{"compound": "bare InP(110)", "system": "surface In atom (bonded to 3 P, and to O of the adsorbate; 0.4 Å below the adsorbate-free surface's top heavy atom) beside reacted H2O2 (split into O (on P) and H2O (on In)), coverage 0.68 per nm²", "method": "r2SCAN+rVV10", "remark": "other products may be lower", "distance from In to its nearest bonded P neighbour [angstrom]": 2.53, "distance from In to its farthest bonded P neighbor [angstrom]": 2.55, "In(surface)-O(adsorbate) bond distance [angstrom]": 2.25}